## clean NiSi(010) surface (indexed in Pnma with b as the shortest axis), surface Ni atom (bonded to 4 Si, and to 2 C of the adsorbate; 0.2 Å above the adsorbate-free surface's top heavy atom) beside intact adsorbed MgCp2, adsorbed at a surface density of 0.89 × 10¹⁴ per cm²
RPBE ΔSCF on r2SCAN+rVV10 geometries results
remark: its lab check passed, but had no case like this; the thin slab distorts; the surface is metastable, as it has a lower form; partly dissociated, with a bond stretched by over 18%; at best metastable, as a reacted form is lower
Ni 2p3/2 CLS relative to the substrate component: -0.67 eV

## filled skutterudite LaPt4Ge12, r2SCAN-optimized geometry
r2SCAN + spin-orbit coupling + Boltzmann transport with a constant mean free path results
remark: the same calculation in r2SCAN missed its lab check
ordinary low-field Hall coefficient R_H at 295 K (negative for electrons): 2.73 ×10⁻¹⁰ m³/C